Calculations on the Y3Si (121) surface in Pnma, #62 with r2SCAN meta-GGA yield a work function φ of 2.81 eV. With r2SCAN meta-GGA, we obtain for the (30-31) surface of ThNi5 in P6/mmm a work function φ of 3.95 eV. Calculations on the rock-salt LaSb (100) surface in Fm-3m, #225 with r2SCAN+rVV10 yield a work function φ of 3.91 eV. Calculations on the GaCu2LaGe (111) surface in P4/nmm, #129 with r2SCAN meta-GGA yield a work function φ of 3.67 eV. With r2SCAN meta-GGA, we obtain for the (131) surface of Ti6C5 in C2/m a work function φ of 3.95 eV. With r2SCAN meta-GGA, we obtain for the (103) surface of HfVMo in Imma a work function φ of 3.81 eV. With r2SCAN meta-GGA, we obtain for the RhMgGe2 (010) surface in Cmcm, #63 a work function φ of 3.72 eV. With r2SCAN meta-GGA, we obtain for the Ga2Ti6N (0001) surface in P-3m1, #164 a work function φ of 4.20 eV. Calculations on the (20-1) surface of La6FeTl2 in C2/m (no spin) with r2SCAN meta-GGA yield a work function φ of 2.82 eV. With r2SCAN meta-GGA, we obtain for the Fe11ReY (100) surface in Imm2, #44 a work function φ of 3.93 eV. With r2SCAN meta-GGA, we obtain for the Bi4Sc5Se (10-17) surface in R-3m, #166 a work function φ of 3.90 eV. With r2SCAN meta-GGA, we obtain for the Ti2HfC3 (010) surface in Immm, #71 a work function φ of 4.41 eV.